{"formula": "Al3Ga4Sb7", "sg": "Cm, No. 8", "case": "As incorporated on the Sb sublattice (site 1 of 7), substitution level 1/21", "xc": "LDA", "remark": "doubtful: it includes the strain energy of another functional's geometry", "substitution energy [eV]": -0.54}
{"formula": "BiSb3SeTe5", "sg": "Cm, No. 8", "case": "I incorporated on the Se sublattice, substitution level 1/4", "xc": "PET-MAD-S 1.6+D3(BJ) (machine-learned potential)", "substitution energy [eV]": 0.30}
{"formula": "BaAg2SnS4", "sg": "I222", "case": "Sb substituting for Sn, 1 in 4", "xc": "PBEsol", "substitution energy [eV]": 1.46}
{"formula": "SbSBr", "sg": "Pnma, No. 62", "case": "Cl incorporated on the Br sublattice, substitution level 1/8", "xc": "LDA", "substitution energy [eV]": -0.06}